Compound; Space group; Case; Method; Remark; Result
Ir6Pt; C2/m; -; GFN1-xTB (tight binding); -; bulk modulus B0 197 GPa
Zn5Pd4Pt; P4/mmm, no. 123; -; DFT (PBEsol); -; density of states N(E) averaged over approximately EF ± 0.2 eV 0.322 states/eV per atom
Al2CuInO4; P-6m2, no. 187; lattice parameters set to InCuGa2O4 values; LAK; doubtful: so small a gap may close between the k-points; calculated band gap Eg 0.06 eV
Zn4Mg2SeTe5; P3m1, no. 156; -; hybrid DFT (HSE06); -; E_f -0.77 eV per atom